Calculated properties

| Compound | Space group | System | Functional | Average nearest-neighbour interatomic distance [Å] | Separation of the film's two opposite outermost atomic planes [Å] | Closest atom–atom distance [Å] |
|---|---|---|---|---|---|---|
| Co3Ni | Pmmn | (100) surface, 4.0 Å film | DFT-PBEsol | 2.355 | 1.969 | 2.342 |
| K2W2O7 (potassium ditungstate) | P2_1/c | (010) surface plane, 20.6 Å thick layer | DFT-HSE06 | 1.967 | 19.07 | 1.749 |
| La2BiTe | I4_1/amd | (101) surface plane, 11.6 Å thick layer | DFT-r2SCAN | 3.176 | 10.54 | 3.086 |
| WCr | Imma | (001) surface, 8.5 Å film | DFT-r2SCAN | 2.538 | 6.316 | 2.486 |